First-principles data

When Sr2CuAu3Zn4 [P-4m2] is calculated with r2SCAN meta-GGA, the DOS at the Fermi level (SOC included) is 0.40 per eV per atom.
We ran r2SCAN meta-GGA on the calcium phosphide CaP₂ [P2₁/c, monoclinic] and found that its average Bader charge of Ca is 1.47 e and its average Bader charge of P is -0.73 e.
We ran r2SCAN meta-GGA on the vanadium cobalt iridium germanide V₂CoIrGe₂ [Pm, monoclinic] and found that its nearest-neighbour V–Co distance is 2.33 Å, its nearest-neighbour Co–Ge distance is 2.34 Å and its nearest-neighbour V–Ir distance is 2.46 Å.
We ran r2SCAN meta-GGA on the yttrium protactinium sulfide YPaS₃ [Pnma, orthorhombic] and found that its N_4d(EF) of Y in states/(eV·Y atom) is 0.30, its N_6d(EF) of Pa in states/(eV·Pa atom) is 0.20, its N_5f(EF) of Pa in states/(eV·Pa atom) is 0.98 and its N_3p(EF) of S in states/(eV·S atom) is 0.030.
When the yttrium iridium germanide Y₂IrGe₂ [C2/m, monoclinic] is calculated with r2SCAN meta-GGA, the B0 is 106 GPa.
We ran r²SCAN+rVV10 on the magnesium technetium chloride MgTcCl₆ [C2/m, monoclinic] and found that its in-plane me* is 1.2 m0, its n-type DOS effective mass is 2.7 m0, its CB effective density of states at 300 K is 1.1e+20 cm^-3, its energy of the next same-spin conduction band above the lowest conduction band is 0.34 eV, its mh is 1.9 m0 and its hole effective mass parallel to the layers is 1.2 m0.
We ran r²SCAN+rVV10 on KCdZnCl5 [C2/c] and found that its 3p-projected electron count per Cl site in the occupied bands is 5.7 and its mean energy of the filled chlorine 3p states measured from the valence band edge is -1.28 eV.
When the cadmium manganese bromide Cd₂MnBr₆ [P3̄1m, trigonal] is calculated with r²SCAN + SOC, the magneto-crystalline anisotropy energy density K_MCA is 0.0077 MJ/m³ and the magnetocrystalline anisotropy (MCA) is 0.012 meV per magnetic atom.
We ran r²SCAN+rVV10 on C₁₆H₂₂F₄I₂N₂ [P1̄, triclinic] and found that its effective mass of electrons is 2.40 m0.
We ran r²SCAN+rVV10 on RbScCl4 [Pbcn] and found that its nearest-neighbour Sc–Cl distance is 2.40 Å and its nearest-neighbour Rb–Cl distance is 3.21 Å.
We ran r²SCAN+rVV10 on the rubidium potassium oxide Rb₇K₅O₆ [Amm2, orthorhombic] and found that its energy above the ground-state hull is 87 meV per atom, its E_coh is 2.61 eV atom⁻¹ and its ρ_calc is 3.08 g/cc.
We ran r²SCAN+rVV10 on K2TlGaCl4 [P2/m] and found that its formation energy is -1.60 eV atom⁻¹.